Ru_6 on O-terminated TiN(111), O filling every site of the next N layer (most stable configuration found, no reaction with the surface) was studied in PBEsol (remark: the same calculation in r2SCAN+rVV10 missed its lab check; rests on an intact structure that is metastable against reacting with the surface; an idealized termination), where its reaction energy for dissociation into adsorbed fragments of 4 and 2 atoms equals 5.19 eV.

Within r²SCAN+rVV10, supported Rh_6 cluster on bare β-phase Mo2N(001) (most stable configuration found, no reaction with the surface) (remark: this method missed its lab check; rests on an intact structure that is metastable against reacting with the surface; the program warned about an electronic state; the slab's magnetism may be an artefact; the flat form isn't level) is found to have a reaction energy for dissociation into adsorbed fragments of 4 and 2 atoms of 0.64 eV and a reaction energy for dissociation into adsorbed fragments of 3 and 3 atoms of 0.72 eV.

Within RPBE, Mo6/Ir(111) (most stable configuration found, no reaction with the surface) (remark: the same calculation in r2SCAN+rVV10 missed its lab check; rests on an intact structure that is metastable against reacting with the surface) is found to have a reaction energy for dissociation into adsorbed fragments of 4 and 2 atoms of 0.85 eV.

Within PBEsol, Ir_6 cluster on monolayer WSe2 (most stable configuration found, no reaction with the surface) (remark: the same calculation in r2SCAN+rVV10 missed its lab check; rests on an intact structure that is metastable against reacting with the surface) is found to have a reaction energy for dissociation into adsorbed fragments of 4 and 2 atoms of 5.20 eV.

Within HSE06+D3(BJ)//r²SCAN+rVV10, a 6-atom W cluster on bare α-MoO3(010) (lowest form found, unreacted with the surface) (remark: the same calculation in r2SCAN+rVV10 missed its lab check; an atom lies within the surface; a larger cell may hold a lower, longer shape; rests on an intact structure that is metastable against reacting with the surface; the program warned about an electronic state) is found to have a reaction energy for dissociation into adsorbed fragments of 4 and 2 atoms of -1.10 eV.

Within RPBE, Fe6/Ru(0001) (most stable configuration found, no reaction with the surface) (remark: the same calculation in r2SCAN+rVV10 missed its lab check; a larger cell may hold a lower, longer shape; its magnetic state differs between methods) is found to have a reaction energy for dissociation into adsorbed fragments of 4 and 2 atoms of 0.64 eV.

Within RPBE, Al6/Pt(111) (most stable configuration found, no reaction with the surface) (remark: the same calculation in r2SCAN+rVV10 missed its lab check; a larger cell may hold a lower, longer shape; rests on an intact structure that is metastable against reacting with the surface) is found to have a reaction energy for dissociation into adsorbed fragments of 4 and 2 atoms of -0.38 eV.

Within r²SCAN+rVV10, a 6-atom Pt cluster on Ag(111) (lowest form found, unreacted with the surface) (remark: this method missed its lab check; rests on an intact structure that is metastable against reacting with the surface) is found to have a reaction energy for dissociation into adsorbed fragments of 4 and 2 atoms of 2.39 eV.

a 6-atom Bi cluster on W(110) (lowest form found, unreacted with the surface) was studied in PBEsol (remark: the same calculation in r2SCAN+rVV10 missed its lab check; a larger cell may hold a lower, longer shape), where its reaction energy for dissociation into adsorbed fragments of 4 and 2 atoms equals 0.39 eV.

Within r²SCAN+rVV10, a cluster of 6 W atoms on α-cristobalite SiO2(101) with 4.9 surface F per nm² (most stable configuration found, no reaction with the surface) (remark: this method missed its lab check; a much lower form may have been missed; rests on an intact structure that is metastable against reacting with the surface) is found to have a reaction energy for dissociation into adsorbed fragments of 4 and 2 atoms of 8.15 eV.

Ta_6 cluster on monolayer MoS2 (most stable configuration found, no reaction with the surface) was studied in HSE06+D3(BJ)//r²SCAN+rVV10 (remark: the same calculation in r2SCAN+rVV10 missed its lab check; a much lower form may have been missed; rests on an intact structure that is metastable against reacting with the surface; the program warned about an electronic state), where its reaction energy for dissociation into adsorbed fragments of 4 and 2 atoms equals 5.01 eV.

Within HSE06+D3(BJ)//r²SCAN+rVV10, a 6-atom Cu cluster on bare bixbyite In2O3(111) (lowest form found, unreacted with the surface) (remark: the same calculation in r2SCAN+rVV10 missed its lab check; rests on an intact structure that is metastable against reacting with the surface) is found to have a reaction energy for dissociation into adsorbed fragments of 4 and 2 atoms of 0.81 eV.

Within r²SCAN+rVV10, a 6-atom Ta cluster on CH3-terminated Si(111), with one CH3 per top-layer Si atom (most stable configuration found, no reaction with the surface) (remark: this method missed its lab check; rests on an intact structure that is metastable against reacting with the surface) is found to have a reaction energy for dissociation into adsorbed fragments of 4 and 2 atoms of 7.59 eV and a reaction energy for dissociation into adsorbed fragments of 3 and 3 atoms of 7.31 eV.